compound	space group	system	theory	⁶⁷Zn quadrupolar coupling constant CQ [MHz]	net spin within the atom's Voronoi cell [electrons]
wurtzite zinc monoxide	P63mc, #186	N_i, charge +1, spin 1, about Cs symmetry, nucleus: Zn with 4 O at 1.92 to 2.13 Å, 2.85 Å from the atom with the most spin	DD-PBE0 on HSE06 geometries	42.5	0.014